Within transition-state theory on HSE06-D3(BJ)//r2SCAN+rVV10, the reaction O-H* + HfCp(NMe2)3 → O-Hf(C5H5)(NMe2)2* + HNMe2 (HfCp(NMe2)3 = (cyclopentadienyl)tris(dimethylamido)hafnium) at a full inhibitor layer of acetic acid (bound by AcOH + OH* → C2H3O2* + H2O; 6.7 per nm²), less one molecule per cell, on a-HfO2 with a surface OH coverage of 6.7 per nm² (at a gas pressure of 10 Pa, in a 1.19 nm² simulation cell) (remark: not checked against measurements; a surface atom is drawn up, over an unknown barrier; from a constrained structure, not a true saddle; one patch of a glass that a learned potential made; the inhibitors move aside, over an unknown barrier; the top may be a constrained point on the way into the layer; with estimated vibrations) is found to have an Arrhenius activation energy referenced to the adsorbed state at 250 °C of 2.14 eV, a log10 of the surface reaction rate constant relative to the adsorbed state, k in s⁻¹, T = 250 °C of -12.5 and a log10 of the reactive sticking probability at 250 °C of -24.8.